Simulation summary

## monoclinic HfO2, Sc substituting for Hf complexed with an O vacancy, charge +1, on the O site with 3 Hf at 2.04 to 2.14 Å, atom: Hf with 6 O at 2.02 to 2.15 Å, 2.3 Å from the defect
r²SCAN ΔSCF results
remark: such values missed their lab check, which had only other elements; the frozen core may make Hf's shifts 10 to 20% too large
Hf 4f BE shift vs. pristine crystal: 0.41 eV
Hf 4f BE shift due to initial-state effects, relative to the perfect lattice: 0.38 eV
final-state term of the Hf 4f CLS (referenced to the defect-free bulk): 0.03 eV

## HfO2/nitrided SiO2/Si(001), Hf atom (bonded to 7 O at 2.01 to 2.71 Å and 1 N at 2.25 Å; at the SiO2/HfO2 interface nearest the channel's upper face) in a stack
PBEsol ΔSCF on HSE06 geometries results
remark: atoms' shifts narrowly missed their lab check; one small model of the interface; a final state kept from drawing electrons into an empty level; the frozen core made Hf's shifts 21% too large in test molecules
ΔBE(Hf 4f) vs. the amorphous HfO2 interior mean: 0.49 eV
initial-state ΔBE(Hf 4f) vs. mean line in the a-HfO2 interior: 0.50 eV
final-state part of the Hf 4f CLS (vs. a-HfO2 interior mean): -0.01 eV

## cubic Y2O3 (space group Ia-3), Ge on Y's site next to Hf on Y's site, charge -2, on the Y site with 6 O at 2.28 Å and the Y site with 6 O at 2.25 to 2.33 Å, atom: Hf with 6 O at 1.97 to 2.22 Å, part of the defect
PBEsol ΔSCF on r²SCAN geometries results
remark: such values missed their lab check, which had only other elements; the frozen core may make Hf's shifts 10 to 20% too large; less sure, as charge may have moved towards the hole
Hf 4f binding energy minus that of hafnium substituting for yttrium in charge state +1: -1.24 eV

## amorphous HfO2 on amorphous InGa3Zn2O8, Hf atom (bonded to 6 O at 2.00 to 2.25 Å; 2.6 Å from the defect's centre; 0.1 Å into the amorphous HfO2 from the interface) at an O vacancy (charge +2; 2.0 Å into the amorphous HfO2 from the interface) in a stack
HSE06 ΔSCF results
remark: atoms' shifts narrowly missed their lab check; one small model of the interface; the frozen core made Hf's shifts 21% too large in test molecules
defect-induced shift in the Hf 4f binding energy of the same atom: 0.80 eV

## bilayer of a-HfO2 on top of a-Al2O3, Hf atom (bonded to 1 H at 1.98 Å and 6 O at 2.03 to 2.30 Å; bonded to the added H; 5.7 Å into the amorphous HfO2 from the other interface) at interstitial H (charge -1; 4.2 Å into the amorphous HfO2 from the interface) in a stack
r²SCAN ΔSCF on HSE06 geometries results
remark: atoms' shifts narrowly missed their lab check; one small model of the interface; includes a wider rearrangement of the stack; the frozen core made Hf's shifts 21% too large in test molecules
core-level shift (CLS) of Hf 4f from its mean binding energy inside the pristine (defect-free) amorphous HfO2: -0.53 eV

## amorphous HfO2 on amorphous In2O3, Hf atom (bonded to 6 O at 2.11 to 2.23 Å and 1 F at 2.11 Å; bonded to the added F; 5.2 Å into the amorphous HfO2 from the interface) at an O vacancy with added F (charge +1; 5.5 Å into the amorphous HfO2 from the interface) in a stack
HSE06 ΔSCF results
remark: atoms' shifts narrowly missed their lab check; one small model of the interface; the frozen core made Hf's shifts 21% too large in test molecules
defect-induced shift in the Hf 4f binding energy of the same atom: 0.62 eV

## alpha-Al2O3 (space group R-3c), Hf substituting for Al complexed with Hf substituting for Al, charge -2, atom: Hf with 6 O at 2.02 to 2.27 Å, part of the defect
PBEsol ΔSCF on r²SCAN geometries results
remark: such values missed their lab check, which had only other elements; the frozen core may make Hf's shifts 10 to 20% too large; less sure, as charge may have moved towards the hole
Hf 4f binding energy minus that of hafnium substituting for aluminum in charge state +1: -4.30 eV

## m-HfO2(001)/a-SiO2 heterostructure, Hf atom (bonded to 5 O at 1.95 to 2.12 Å; 2.1 Å from the defect's centre; 1.7 Å into the monoclinic HfO2 from the interface) at an O vacancy (charge +2; 0.8 Å into the monoclinic HfO2 from the interface) in a stack
PBEsol ΔSCF on HSE06 geometries results
remark: atoms' shifts narrowly missed their lab check; one small model of the interface; the frozen core made Hf's shifts 21% too large in test molecules; not converged with the cell's size
Hf 4f BE shift vs. the mean BE inside defect-free m-HfO2: 1.05 eV
Hf 4f binding-energy shift excluding final-state screening, referenced to the average inside monoclinic HfO2 without the defect: 0.96 eV

## ordered Hf0.5Zr0.5O2 (space group Pc), N substituting for O complexed with Y substituting for Zr, polar orthorhombic phase, Hf and Zr in alternate (001) planes, charge +2, on the O site with 2 Hf at 2.04 to 2.13 Å and 1 Zr at 2.17 Å, atom: Hf with 6 O at 2.08 to 2.22 Å and 1 N at 2.27 Å, 2.2 Å from the defect
HSE06 ΔSCF on r²SCAN geometries results
remark: such values missed their lab check, which had only other elements; the frozen core may make Hf's shifts 10 to 20% too large
Hf 4f BE shift vs. pristine crystal: 0.20 eV

## HfO2 on (001)-oriented Si, Hf atom (bonded to 7 O at 2.04 to 2.36 Å; 3.1 Å from the defect's centre; 3.0 Å into the amorphous HfO2 from the interface) at an O vacancy with added 2 H (charge 0; at the interface) in a stack
PBEsol ΔSCF on HSE06 geometries results
remark: atoms' shifts narrowly missed their lab check; one small model of the interface; the frozen core made Hf's shifts 21% too large in test molecules
defect-induced shift in the Hf 4f binding energy of the same atom: -0.11 eV
Hf 4f ΔBE, initial-state part (with defect minus without, same atom): -0.11 eV
Hf 4f ΔBE, final-state part (with defect minus without, same atom): 0.00 eV

## a-HfO2 on monolayer WSe2, Hf atom (bonded to 7 O at 2.05 to 2.50 Å and 1 Cl at 2.38 Å; bonded to the added Cl; 2.8 Å into the amorphous HfO2 from the interface) at an O dangling bond (backed by one Hf) with Cl in place of the O (charge 0; 1.2 Å into the amorphous HfO2 from the interface) in a stack
PBEsol ΔSCF on HSE06+D3(BJ) geometries results
remark: atoms' shifts narrowly missed their lab check; one small model of the interface; the frozen core made Hf's shifts 21% too large in test molecules
core-level shift (CLS) of Hf 4f from its mean binding energy inside the pristine (defect-free) amorphous HfO2: 0.03 eV
Hf 4f ΔBE (initial-state part, ref. mean BE inside a-HfO2 without the defect): 0.19 eV
final-state contribution to the Hf 4f core-level shift relative to the mean line inside defect-free amorphous HfO2: -0.16 eV

## orthorhombic-phase (100) Hf0.5Zr0.5O2 on top of a-SiO2, Hf atom (bonded to 7 O at 2.05 to 2.60 Å and 1 Cl at 2.52 Å; bonded to the added Cl; 0.8 Å into the orthorhombic Hf0.5Zr0.5O2 from the interface) at an O vacancy with added Cl (charge -1; 0.6 Å into the orthorhombic Hf0.5Zr0.5O2 from the interface) in a stack
PBEsol ΔSCF on HSE06 geometries results
remark: atoms' shifts narrowly missed their lab check; one small model of the interface; the alloy is an ordered stand-in; the frozen core made Hf's shifts 21% too large in test molecules
defect-induced shift in the Hf 4f binding energy of the same atom: -0.35 eV
Hf 4f ΔBE, initial-state part (with defect minus without, same atom): 0.31 eV
Hf 4f ΔBE, final-state part (with defect minus without, same atom): -0.66 eV

## monoclinic ZrO2, Hf substituting for Zr complexed with Y substituting for Zr, charge -1, atom: Hf with 7 O at 2.06 to 2.23 Å, part of the defect
HSE06 ΔSCF on r²SCAN geometries results
remark: such values missed their lab check, which had only other elements; the frozen core may make Hf's shifts 10 to 20% too large
Hf 4f binding energy minus that of hafnium substituting for zirconium in charge state 0: -0.17 eV

## bilayer of a-HfO2 on top of a-InGaZn4O7, Hf atom (bonded to 7 O at 2.00 to 2.31 Å; 2.4 Å from the defect's centre; 1.4 Å into the amorphous HfO2 from the interface) at an O vacancy with added 2 H (charge +4; 0.5 Å into the amorphous InGaZn4O7 from the interface) in a stack
r²SCAN ΔSCF on HSE06 geometries results
remark: atoms' shifts narrowly missed their lab check; one small model of the interface; includes a wider rearrangement of the stack; an unsure alignment; atoms move off their sites; the passivant doesn't stay bonded at the defect; the defect has rebonded away from its first site; the frozen core made Hf's shifts 21% too large in test molecules
core-level shift (CLS) of Hf 4f from its mean binding energy inside the pristine (defect-free) amorphous HfO2: 0.63 eV

## α-quartz SiO2, Hf substituting for Si complexed with Li at an interstitial site, charge +1, atom: Hf with 4 O at 1.90 to 1.97 Å, part of the defect
r²SCAN ΔSCF results
remark: such values missed their lab check, which had only other elements; the frozen core may make Hf's shifts 10 to 20% too large
Hf 4f binding energy minus that of hafnium substituting for silicon in charge state 0: 1.29 eV
Hf 4f initial-state CLS vs. Hf_Si (q = 0): 1.32 eV
final-state contribution to the Hf 4f core-level shift relative to Hf on the Si site in charge state 0: -0.03 eV

## monoclinic HfO2(010) between W(110) electrodes with 5.6 more O per nm², Hf atom (bonded to 6 O at 2.06 to 2.25 Å and 1 H at 2.15 Å; bonded to the added H; 2.7 Å into the monoclinic HfO2(010) from the electrode's outer plane) at interstitial H (1.3 Å outside the electrode's outer plane) in a stack
LAK ΔSCF on r²SCAN geometries results
remark: atoms' shifts narrowly missed their lab check; one small model of the interface; without the defect, a final state screened by an electron from the metal, up to 1 eV under the poorly screened one; a final state screened by an electron from the metal, up to 1 eV under the poorly screened one; the frozen core made Hf's shifts 21% too large in test molecules
defect-induced shift in the Hf 4f binding energy of the same atom: 0.21 eV